Calculated properties

Ba₂NbO₆Tl [Fm3̄m], carriers: electrons
functional: a calculation of masses (PBEsol's bands fitted to HSE06's, without spin-orbit coupling)
electron mass in HSE06, in the lightest direction: 0.34 mₑ
electron mass in HSE06, in the heaviest direction: 0.34 mₑ
density-of-states mass of the electrons in HSE06: 0.70 mₑ
assured density-of-states mass of the electrons in HSE06: 0.70 mₑ
complexity factor of the electrons in HSE06: 2.9
assured complexity factor of the electrons in HSE06: 2.9

S₃SeSnSr₃ [Cm], carriers: both
functional: a calculation of masses (PBEsol's bands fitted to HSE06's, with spin-orbit coupling)
electron mass in HSE06, in the lightest direction: 0.09 mₑ
electron mass in HSE06, in the heaviest direction: 24.39 mₑ
density-of-states mass of the electrons in HSE06: 0.82 mₑ
assured density-of-states mass of the electrons in HSE06: 0.54 mₑ
complexity factor of the electrons in HSE06: 6.6
assured complexity factor of the electrons in HSE06: 3.7

cinnabar (mercury sulfide) [P3₂21], carriers: electrons
functional: a calculation of masses (PBEsol's bands fitted to HSE06's, with spin-orbit coupling)
electron mass in HSE06, in the lightest direction: 0.33 mₑ
electron mass in HSE06, in the heaviest direction: 0.63 mₑ
density-of-states mass of the electrons in HSE06: 0.54 mₑ
assured density-of-states mass of the electrons in HSE06: 0.54 mₑ
complexity factor of the electrons in HSE06: 1.2
assured complexity factor of the electrons in HSE06: 1.2

Al₂MgTe₄ [R3̄m], carriers: electrons
functional: a calculation of masses (PBEsol's bands fitted to HSE06's, with spin-orbit coupling)
electron mass in HSE06, in the lightest direction: 0.28 mₑ
electron mass in HSE06, in the heaviest direction: 0.54 mₑ
density-of-states mass of the electrons in HSE06: 1.40 mₑ
assured density-of-states mass of the electrons in HSE06: 0.30 mₑ
complexity factor of the electrons in HSE06: 8.5
assured complexity factor of the electrons in HSE06: 1.3

NaO₄ScZn₂ [R3̄m], carriers: electrons
functional: a calculation of masses (PBEsol's bands fitted to HSE06's, without spin-orbit coupling)
electron mass in HSE06, in the lightest direction: 0.32 mₑ
density-of-states mass of the electrons in HSE06: 0.36 mₑ
assured density-of-states mass of the electrons in HSE06: 0.36 mₑ
least vertical distance from the electrons' band to the next, near its edge, in HSE06: 1.36 eV

Mg2NiH4 [P-421c], carriers: electrons
functional: a calculation of masses (PBEsol's bands fitted to HSE06's, without spin-orbit coupling)
electron mass in HSE06, in the lightest direction: 0.46 mₑ
electron mass in HSE06, in the heaviest direction: 1.01 mₑ
density-of-states mass of the electrons in HSE06: 1.32 mₑ
assured density-of-states mass of the electrons in HSE06: 1.32 mₑ
complexity factor of the electrons in HSE06: 2.5
assured complexity factor of the electrons in HSE06: 2.5

ordered Hf₀.₅Zr₀.₅S₃ [Pm], carriers: electrons
functional: a calculation of masses (PBEsol's bands fitted to HSE06's, without spin-orbit coupling)
electron mass in HSE06, in the lightest direction: 0.30 mₑ
density-of-states mass of the electrons in HSE06: 1.83 mₑ
assured density-of-states mass of the electrons in HSE06: 1.83 mₑ
complexity factor of the electrons in HSE06: 4.2
assured complexity factor of the electrons in HSE06: 4.2
least vertical distance from the electrons' band to the next, near its edge, in HSE06: 0.68 eV